DFT results

Crystal, Symmetry, Method, Remark, Result
Ni2CuZn, P4/mmm, r²SCAN, "metallic, and in good metals electrons carry most of the heat", "Pugh's ductility index (B/G) 2.83; longitudinal wave speed cL 5.42 km s⁻¹; shear wave velocity 2.66 km s⁻¹; average elastic wave velocity vm 2.98 km s⁻¹; characteristic Debye temperature Θ 397 K; κL,min 1.2 W/mK"
CeB4, P4/mbm, r²SCAN, -, K 178 GPa
MnPt3Zn4, I4/mmm, r²SCAN, -, N(EF) with SOC 0.33 per eV per atom; cohesive energy with SOC 3.55 eV/atom
FeAlSb6, C2/m, r²SCAN+rVV10, -, Fe 3d PDOS at EF (states/eV/Fe atom) 0.94; Al 3p PDOS at EF (states/eV/Al atom) 0.075; Sb 5s PDOS at EF (states/eV/Sb atom) 0.021; Sb 5p PDOS at EF (states/eV/Sb atom) 0.24
Ni2ZnGa, P4/mmm, r²SCAN, -, magnitude of e²qQ/h at the Zn site 3.49 MHz; highest pure quadrupole resonance frequency of zinc 1.05 MHz; principal component of the electric field gradient at the gallium site 1.08 ×10²¹ V/m²; asymmetry parameter of the electric field gradient at Ga 0.00; magnitude of e²qQ/h at the Ga site 4.48 MHz; highest pure quadrupole resonance frequency of gallium 2.24 MHz
WAl, P4/nmm, r²SCAN, -, tungsten 5d occupation number per atom 5.1; occupied W 5d band center relative to the Fermi level -2.41 eV; aluminum 3p occupation number per atom 2.2; occupied Al 3p band center relative to the Fermi level -3.66 eV
Li2Mg2(SO4)3, Pbcn, r²SCAN, -, CBM effective mass 0.58 m₀
ScFePd6, P4/mmm, r²SCAN, -, imaginary part of the dielectric constant due to interband transitions at 0.5 eV 44; imaginary part of the dielectric constant due to interband transitions at 0.75 eV 39; imaginary part of the dielectric constant due to interband transitions at 1 eV 39; imaginary part of the dielectric constant due to interband transitions at 1.25 eV 37; imaginary part of the dielectric constant due to interband transitions at 1.5 eV 33; imaginary part of the dielectric constant due to interband transitions at 2 eV 21
MgIr2Zn6, R-3m, r²SCAN, -, unscreened Drude plasma energy 3.70 eV; minimum unscreened plasma energy over polarizations 2.88 eV; lowest plasmon energy 14.62 eV; total solar absorptance of an opaque surface 48 %; daylight transmittance of a 10 nm film 35 %; bandwidth of hyperbolic dispersion 0.00 eV
Ca2Sc3Pt4, P2_1/c, r²SCAN, -, average Bader volume per Ca atom 13.6 Å3; average Bader volume per Sc atom 11.1 Å3; average Bader volume per Pt atom 31.7 Å3
Sc8C3O4N, R-3m, r²SCAN, "metallic, and in good metals electrons carry most of the heat", "Pugh's ductility index (B/G) 1.34; longitudinal wave speed cL 9.29 km s⁻¹; shear wave velocity 5.68 km s⁻¹; average elastic wave velocity vm 6.27 km s⁻¹; characteristic Debye temperature Θ 822 K; κL,min 2.2 W/mK"
Pd13Bi3, Amm2, r²SCAN, -, heat of formation -0.2 eV/atom